Au₄Si(001) surface [C222₁, #20] (11.7 Å thick layer) was studied in PBEsol, where its D(E) averaged from about 0.2 eV below to about 0.2 eV above E_F equals 0.331 states/eV per atom. Within r²SCAN, W_Ta in Ta₂VRh [P4₂/mmc, #131] (1 in every 16 substituted) is found to have a lattice parameter a of 5.062 Å, a unit cell dimension c of 4.948 Å, a doped-site bond distance d_avg, averaged over the 14 nearest neighbours of 2.905 Å and a relative change in mean atomic volume of -0.402 %. Within PBEsol, CoPt₂Ni₄(100) surface [C2/m, #12] (8.4 Å thick layer) is found to have a D(E) averaged from about 0.2 eV below to about 0.2 eV above E_F of 1.523 states/eV per atom, a DOS spin polarization near E_F of -72.93 % and a highest spin magnetic moment among all atomic sites of 1.935 Bohr magnetons. CuBiSF₂(110) surface [Cmcm, #63] (14.7 Å thick layer) was studied in r²SCAN, where its surface energy per unit area equals 0.3 J m-2.